Task: estimate the hybrid DFT (HSE06) result for a vacancy–vacancy defect pair ($\mathrm{Va_{O}}$–$\mathrm{Va_{O}}$) in B1 magnesium oxide (charge +1, spin 1/2, about D2h symmetry, nucleus: Mg with 5 O at 2.03 to 2.10 Å, with the most spin, mean of 4 alike) (remark: the isotropic part lacks core polarization).
Answer: ²⁵Mg isotropic hyperfine coupling constant -10.8 MHz and anisotropic ²⁵Mg hyperfine coupling constant b (A∥ = a + 2b) -1.21 MHz

Task: estimate the PBEsol on HSE06 geometries result for a magnesium-on-silicon substitution in quartz (silica) [#154] (charge -1, spin 1/2, about C1 symmetry, nucleus: Mg with 4 O at 1.84 to 2.01 Å, part of the defect, 2.01 Å from the atom with the most spin) (remark: HSE06, which gave the structure, may spread the hole too far; the isotropic part lacks core polarization).
Answer: ²⁵Mg isotropic hyperfine coupling constant 3.35 MHz and anisotropic ²⁵Mg hyperfine coupling constant b (A∥ = a + 2b) -0.09 MHz